Calculated properties

According to DFT (PBEsol), cubic perovskite PbVO3 (remark: doubtful: the k-mesh, or the interpolation on it, may be too coarse) has a spin polarization ratio near the Fermi energy of 16.43 % and a maximum spin magnetic moment on a single atom of 0.301 μB.

According to DFT (PBEsol), cubic WNi7 in Fm-3m (+0.8% uniaxial strain along [111]) (remark: doubtful: the run may have ended in a false, metastable or unconverged electronic or spin state) has a spin polarization ratio near the Fermi energy of -7.02 %, a maximum spin magnetic moment on a single atom of 0.133 μB and a uniaxial stress (+ tensile, − compressive) of 3.223 GPa.

At the DFT (r2SCAN) level, orthorhombic TiAlSe3 in Pnma shows a spin polarization ratio near the Fermi energy of 99.66 % and a maximum spin magnetic moment on a single atom of 0.937 μB.

At the DFT (PBEsol) level, trigonal Ce2O2S in P-3m1 (+3% biaxial strain in the (0001) plane) (remark: doubtful: the average over energy may be far from the value at the Fermi level itself, and can even change the other way) shows a spin polarization ratio near the Fermi energy of 89.75 %.

According to DFT (PBEsol), monoclinic V2GeO6 in C2/m (spins ferromagnetic) has a spin polarization ratio near the Fermi energy of 91.39 % and a maximum spin magnetic moment on a single atom of 0.778 μB.

According to DFT (PBEsol), rhombohedral In2PbFeCl6 in R-3 (-2.4% uniaxial strain along [11-20]) has a spin polarization ratio near the Fermi energy of -100 %, a maximum spin magnetic moment on a single atom of 3.411 μB, an elastic strain energy of 0.693 meV/atom and a uniaxial stress (+ tensile, − compressive) of -0.342 GPa.

According to DFT-LDA, hexagonal CrGa2 in P6/mmm has a spin polarization ratio near the Fermi energy of 35.42 %.

At the DFT (PBEsol) level, tetragonal UNiGa5 in P4/mmm (remark: not the ground state; doubtful) shows a spin polarization ratio near the Fermi energy of 46.52 % and a maximum spin magnetic moment on a single atom of 0.963 μB.

At the v2-sregTM level, Nb2ReS4Se2 in P3m1 (remark: doubtful) shows a spin polarization ratio near the Fermi energy of 5.15 %.

At the DFT (r2SCAN) level, orthorhombic La3CeCu2O8 in Amm2 (at 6 GPa) shows a spin polarization ratio near the Fermi energy of 23.53 % and a maximum spin magnetic moment on a single atom of 0.129 μB.

At the TM level, orthorhombic CrCo2 in Pnma (on the lattice of CrRh2) (remark: doubtful) shows a spin polarization ratio near the Fermi energy of -45.41 % and a maximum spin magnetic moment on a single atom of 2.555 μB.

According to DFT (PBEsol), D019 Fe3Ga (spins up-up-down) has a spin polarization ratio near the Fermi energy of 5.18 % and a ΔE vs. the FM-start solution of 198.1 meV per Fe atom.